Simulation summary

AmOBr (P4/nmm, no. 129), T/K = 300 by r2SCAN+rVV10 => third-order anharmonic force in classically sampled thermal configurations as a percent of the harmonic force 16, percentage contribution of four-phonon processes to the scattering of heat-carrying phonons 13, Wigner coherence term as a percentage of total κL 2